Calculated properties

formula & system & functional & remark & ground-state q$_{Bader}$(Mo) [e] & Bader charge on Mo in the core-hole state, including the charge of the hole [e] \\
\hline
bare Mo(110) & surface Mo atom (bonded to 10 Mo, and to I of the adsorbate; level with the adsorbate-free surface's top heavy atom; one of 6 alike) beside intact adsorbed HfI4, coverage 0.89 per nm² & r²SCAN on r²SCAN+rVV10 geometries & partly dissociated, with a bond stretched by over 18% & 0.06 & -0.38 \\